First-principles data

parallel-plate capacitor of wurtzite-type AlN(0001) with both Pt(111) plates grounded, t_FE = 8 cation layers, Pt (FCC) strained to match the FE, single domain, abrupt metal/FE interfaces / r2SCAN+rVV10 (remark: not checked against measurements; an electrode reconstructed) / out-of-plane polarization in the film's middle as a share of the bulk's: 100 %
gas-phase reaction Zr(nPr)(OMe)3 → Zr(OMe)3 + nPr / r2SCAN-D4//PBE0-D3(BJ) (remark: not checked against measurements) / bond dissociation enthalpy at 298 K: 253.7 kJ/mol
gas-phase dissociation SiF2(OtBu) → SiF2 + OtBu / r2SCAN-D4//ωB97X-D3(BJ) (remark: not checked against measurements) / bond dissociation energy at 0 K: 3.10 eV
amorphous Al2O3 with 7.2 OH/nm², reaction O-H* + GaCl3 → O-GaCl2* + HCl at a full inhibitor layer of (dimethylamino)trimethylsilane (bound by SiMe3(NMe2) + H* → SiC3H9* + C2H7N; 2.7 per nm²), slab cell with a surface area of 1.11 nm² / r2SCAN+rVV10 (remark: one patch of a glass that a learned potential made; the slab has a lower form) / reacting H-Cl distance at the transition state: 1.50 Å / reacting Ga-O distance at the transition state: 1.96 Å / reacting O-H distance at the transition state: 1.26 Å / reacting Ga-Cl distance at the transition state: 3.06 Å
SiH2OCH(CH3)2(a) → SiHOCH(CH3)2(a) + H(a) on the Si-terminated (111) face of TiSi2, Strukturbericht C54 / r2SCAN+rVV10//rev-vdW-DF2 (remark: the same calculation in rev-vdW-DF2 missed its lab check) / activation barrier from the adsorbed reactant: 0.37 eV
LaCuSi [P63/mmc, No. 194], r²SCAN geometry / r2SCAN + Boltzmann transport with a constant mean free path (remark: not checked against measurements) / transverse orbital magnetoresistance Δρ/ρ (averaged over three axes, with field times mean free path at 100 T nm): 2.0 % / transverse orbital magnetoresistance Δρ/ρ (averaged over three axes, with field times mean free path at 1000 T nm): 59 % / longitudinal orbital magnetoresistance Δρ/ρ (averaged over three axes, with field times mean free path at 100 T nm): 0.27 % / longitudinal orbital magnetoresistance Δρ/ρ (averaged over three axes, with field times mean free path at 1000 T nm): 4.5 %
OH⁻ + HfCl2 fragmentation channel in DEA to gaseous HfCl2(OH) / ωB97M-V//ωB97X-D3(BJ) (remark: not checked against measurements) / thermochemical threshold energy at 0 K: 3.84 eV
ferroelectric LiNbO3 [R3c], F on O's site, in the growth that favours it most, with chemical potentials relative to the elements of -4.34 eV for F and -3.56 eV for O / r2SCAN with HSE06 band edges + a polaron self-interaction correction (remark: not checked against measurements) / formation energy with Fermi level at valence band top (charge 0): 0.76 eV
reaction Co(CH3CH(CH2)NC(CH3)NCH(CH3)CH3)(iPr-amd)* → Co(iPr-amd)* + CH3CH(CH2)NC(CH3)NCH(CH3)CH3* on Al/Co-terminated CoAl(110), iPr-amd: N,N'-diisopropylacetamidinate / harmonic transition-state theory on rev-vdW-DF2 (remark: this method missed its lab check on barriers; the program warned about an electronic state) / log10 of the forward rate constant in s⁻¹ (200 °C): 2.8 / log10 of the forward rate constant in s⁻¹ (300 °C): 4.5 / log10 of the forward rate constant in s⁻¹ (400 °C): 5.7 / log10 of the backward rate constant in s⁻¹ (300 °C, per site at unit coverages): -4.1
Fe3 cluster adsorbed on monolayer MoS2, adsorption only, no surface reaction / r2SCAN+rVV10 (remark: this method missed its lab check; rests on an intact structure that is metastable against reacting with the surface) / energy of the heaped or upright form less the flat-lying form: 0.30 eV
YPt2 [Fd-3m, No. 227], r²SCAN geometry / r2SCAN with spin–orbit coupling + Boltzmann transport with a constant relaxation time (remark: the same calculation in r2SCAN missed its lab check on Hall coefficients for a constant mean free path) / ordinary weak-field Hall coefficient at 295 K (negative if electron-like): 13.7 ×10⁻¹⁰ m³/C
clean Y2O3(111) slab with the bixbyite structure, reaction Y* + Hacnac(g) → Y(acnac)* + H* (on O) (acnac = 4-iminopent-2-en-2-olate) at a top Y atom (originally bonded to 5 O), A = 1.94 nm² per surface cell / ωB97M-V//r2SCAN+rVV10 (remark: not checked against measurements; a state may be metastable) / reaction energy of the ligand's uptake: -2.59 eV
OSG network (SiCOH) of composition Si27C18O45H54 with 1.5 silicon atoms per CH3 group, reaction Si-O + CH3OH → Si-OCH3 + H-O of one molecule with one Si-O bond, minimum from a search over such bonds / r2SCAN+rVV10 (remark: barely checked against measurements; the glass is a bond-switching model; probably about 0.2 eV too low, to judge by coupled cluster on molecules) / transition-state energy (relative to the free gas and the empty glass): 0.70 eV
amorphous SiO2 with 4.1 OH per nm², reaction [CH3O3S]* + Hf(NMe2)4 → NMe2* + [CH3O3S]Hf(NMe2)3 (Hf(NMe2)4 = tetrakis(dimethylamido)hafnium) at a full inhibitor layer of methanesulfonic acid (bound by MeSO3H + OH* → CH3SO3* + H2O; 3.4 per nm²), 1.45 nm² cell / r2SCAN+rVV10 (remark: not checked against measurements; one patch of a glass that a learned potential made; the separated products may be too high; the slab has a lower form) / reaction energy (from the separated reactants to the separated products): -0.65 eV
InSe(1L)/Al2Te3(1L) stack (polar Al2Te3, α-In2Se3 prototype), 1×1 on 1×1 unit cells, mismatch taken up by the polar layer, its dipole directed away from InSe, which is on the side with sixfold coordination / rev-vdW-DF2 (remark: not checked against measurements) / interlayer binding energy: 17.07 meV/Å² / interlayer spacing between the facing atomic planes: 3.160 Å / electrostatic potential step (vacuum above minus below): -1.361 V
the gas-phase ion-pair formation e⁻ + AlH3(AsH3) → AlH2(AsH3)⁺ + H⁻ + e⁻ / CCSD(T)//ωB97X-D3(BJ) (remark: not checked against measurements) / thermochemical threshold energy at 0 K: 8.79 eV
amorphous In-Ga-Zn-O (In:Ga:Zn = 1:1:2), O atom (bonded to 1 In and 2 Zn; 3.52 Å from the defect) at interstitial H (charge -1; as a hydroxyl; nearest metals Zn at 2.3 Å, Zn at 2.5 Å, Zn at 2.6 Å, In at 2.9 Å and Zn at 2.9 Å) / r²SCAN (remark: not checked against measurements; a learned potential made the glass; it may ionize in a larger cell; metals trap two of the electrons, and in HSE06 such forms are almost never as stable as charge +1; includes a lasting rearrangement of the glass; without the cell's charged background, about 0.2 eV higher per unit of positive charge; with the core hole its sign may differ) / initial-state O 1s binding-energy shift (relative to its element's mean in the defect-free film): -0.32 eV / initial-state O 1s binding-energy shift (relative to the same atom without the defect): 0.32 eV
reaction Mo(N(CH3)2)2* + O* → Mo(CH3NCH2)(N(CH3)2)* + OH* on Mo(110) / rev-vdW-DF2 / C-H distance in the transition state (breaking bond): 1.51 Å / H-O distance in the transition state (forming bond): 1.20 Å / magnitude of the transition state's imaginary frequency (rigid slab): 1271 cm-1 / net Bader charge on the adsorbate in the transition state: -1.56 e / zero-point correction to the forward barrier: -0.16 eV
the reaction CH2NH* → CH2* + NH* on Co/Si-terminated CoSi(100) / harmonic transition-state theory on optB88-vdW//rev-vdW-DF2 (remark: the same calculation in rev-vdW-DF2 missed its lab check on barriers) / log10 of the forward rate constant in s⁻¹ (200 °C): -0.3 / log10 of the forward rate constant in s⁻¹ (300 °C): 2.1 / log10 of the forward rate constant in s⁻¹ (400 °C): 3.8 / log10 of the backward rate constant in s⁻¹ (300 °C, per site at unit coverages): 3.0 / log10 of the reaction probability per collision from the gas (300 °C): -0.2
O + F system (two neutral atoms in free space), lowest-energy state found, separate α and β spatial orbitals / scalar-relativistic r2SCAN / net number of unpaired spins (0.07 Å apart): 1 / net number of unpaired spins (0.1 Å apart): 1 / net number of unpaired spins (0.125 Å apart): 1 / net number of unpaired spins (0.15 Å apart): 1 / net number of unpaired spins (0.2 Å apart): 1 / net number of unpaired spins (0.25 Å apart): 3
fcc Cu Σ27(115)[1-10] symmetric tilt grain boundary with a solute S atom, substitutional at a Cu site 1.0 Å from the GB plane, one solute per 1.00 nm² / r²SCAN (remark: this method missed its lab check) / segregation energy from a substitutional site in bulk Cu (negative if bound): -0.34 eV
polar o-Hf0.5Zr0.5O2 with 6.25% of the cations replaced by Sc and 1.56% of the O sites left vacant as compensation, (001) film, -2% epitaxial strain, one Hf15Zr15Sc2O63 SQS supercell / GGA-PBEsol (remark: not checked against measurements) / mean static permittivity (at fixed strain): 22.6 / static permittivity normal to the film (at fixed strain): 24.7 / mean optical permittivity: 5.29 / static permittivity along the long axis a (at fixed strain): 19.6 / static permittivity along b (at fixed strain): 23.4 / static permittivity along the polar axis c (at fixed strain): 24.7
4H-SiC [P63mc, No. 186], Mn-for-Si substitution (Mn_Si), 4H structure, k site of the Si sublattice, defect charge +1, 2 unpaired spins, 1E20 defects/cm3, scattering by free electrons and holes omitted, mean over crystal directions / r2SCAN + T-matrix and Boltzmann transport (remark: this method missed its lab check on dopants that give free carriers; leaves out scattering by the defect's spin or reorientation) / lattice thermal conductivity at 300 K (with only the defect's mass change): 288 W/(m K)
CoSi2 [Fm-3m, No. 225], self-supporting film (orientation (111), thickness 0.61 nm), slab of 6 atomic planes cleaved to leave Si 0.77 Å above the underlying Co plane on each face, conduction along [1-21] at 300 K / PBEsol on rescaled r2SCAN geometries (remark: not checked against measurements) / ballistic conductance per width: 8.16 G₀/nm / ballistic conductance per cross-sectional area: 1.03 ×10¹⁵ S/m² / ratio to the bulk's ballistic conductance per area: 1.26 / ratio to the bulk's conductivity (at the same constant relaxation time): 1.06